First-principles data

| crystal | space group | method | remark | result |
|---|---|---|---|---|
| Ti5TaSn2 | I4/mmm | DFT-r2SCAN | - | states at Fermi level with spin-orbit coupling 0.75 per eV per atom |
| Hf2V4Si3C3 | C2/c | DFT-r2SCAN | - | net magnetic moment 0.00 μB per atom |
| Pb8MnFe2F24 | P2_1/c | r2SCAN+U | - | formation energy -2.65 eV per atom |
| LiCaPuCl6 | P-31c | r2SCAN+rVV10 | - | site moments (Pu) 4.71 μB |
| Na3RhCl6 | P-31c | DFT-r2SCAN | - | distance to the next valence band 0.00 eV |
| AgInBr5 | C2/c | r2SCAN+rVV10 | - | mean Bader basin volume (Ag) 17.9 Å³; mean Bader basin volume (In) 17.8 Å³; mean Bader basin volume (Br) 35.0 Å³ |
| CaAl6 | P4/nbm | DFT-r2SCAN | - | formation energy -0.08 eV per atom |
| Tl3SbSe3 | P213 | DFT-HSE06 | - | calculated least direct gap 1.69 eV; calculated band gap with spin-orbit coupling 1.38 eV; calculated least direct gap with spin-orbit coupling 1.55 eV |
| FeMoO4 | P2_1/c | r2SCAN+U shifted to the HSE06 gap | - | calculated onset above band gap 0.05 eV; onset of direct absorption at 10 per μm 3.16 eV; direct absorption at 589 nm 0.00 per μm; efficiency of an ideal solar cell 0.5 μm thick by direct absorption 7.5 % |
| CaMgAu2Ga | I-4m2 | DFT-r2SCAN | - | field gradient Vzz (Ca) 2.36 ×10²¹ V/m²; field gradient's asymmetry (Ca) 0.00; quadrupole coupling size (Ca) 2.33 MHz; highest NQR line (Ca) 0.500 MHz; field gradient Vzz (Mg) -0.12 ×10²¹ V/m²; field gradient's asymmetry (Mg) 0.00 |
| CsCeS2Cl | P2_1/m | r2SCAN+rVV10 | - | mean Bader basin volume (Cs) 37.0 Å³; mean Bader basin volume (Ce) 18.6 Å³; mean Bader basin volume (S) 32.9 Å³; mean Bader basin volume (Cl) 36.3 Å³ |
| La2Pt4AsP3 | P-4m2 | DFT-r2SCAN | - | states at the Fermi level 0.25 per eV per atom |
| K2AgGeBr5 | Cmc2_1 | r2SCAN+rVV10 | - | energy above hull 25 meV/atom; cohesive energy 3.00 eV/atom; density 4.06 g/cm³ |
| Sc2ZrFeCu2Al3 | Amm2 | DFT-r2SCAN | - | states at the Fermi level per eV per atom of its element (Sc 3d) 0.85; states at the Fermi level per eV per atom of its element (Zr 4d) 1.09; states at the Fermi level per eV per atom of its element (Fe 3d) 1.02; states at the Fermi level per eV per atom of its element (Cu 3d) 0.099; states at the Fermi level per eV per atom of its element (Al 3p) 0.36 |
| C4H12N6O3 | P-1 | r2SCAN+rVV10 shifted to the HSE06 gap | - | refractive index at long wavelengths 1.64; electronic permittivity 2.69; refractive index at 589 nm 1.66; birefringence at long wavelengths 0.238; birefringence at 589 nm 0.260; Abbe number 37 |
| K2ReCl5F | I4mm | r2SCAN+rVV10 shifted to the HSE06 gap | - | refractive index at 589 nm (across c) 1.87; refractive index at 589 nm (along c) 1.78 |
| CrMnCoGe | F-43m | DFT-r2SCAN | - | bulk modulus 123 GPa |
| MnTiNbSe4 | P1 | DFT-r2SCAN | - | log moment slope with log volume 0.74; hydrostatic bulk modulus 64.1 GPa |
| Ba2PdPt3Bi4 | P-4m2 | r2SCAN+rVV10 | - | quadrupole coupling size (Pd) 13.7 MHz; highest NQR line (Pd) 4.11 MHz |
| Tl2Ra3O6 | I4/mmm | DFT-r2SCAN | - | plasma frequency 0.98 eV; rms Fermi velocity 2.89 ×10⁵ m/s; resistivity times mean free path 176 ×10⁻¹⁶ Ω m²; lowest plasma frequency 0.53 eV; highest plasma frequency 1.14 eV; resistivity times mean free path along best axis 128 ×10⁻¹⁶ Ω m² |
| HfTiCoIn | P4mm | DFT-r2SCAN | - | volume 17.5 Å³ per atom |
| RbGe3P3 | Pmc2_1 | r2SCAN+rVV10 | - | hole mass (along c) 0.51 m_e; hole mass (along a) 1.5 m_e; hole mass (along b) 3.2 m_e |
| Ta2MoCo9 | P4/mmm | DFT-r2SCAN | - | nearest neighbours (Co–Co) 2.50 Å; nearest neighbours (Mo–Co) 2.50 Å; nearest neighbours (Ta–Co) 2.55 Å |
| CsNdCdTe3 | Cmcm | DFT-HSE06 | 4f levels left out | calculated least direct gap 2.22 eV; calculated band gap with spin-orbit coupling 1.90 eV; calculated least direct gap with spin-orbit coupling 1.98 eV |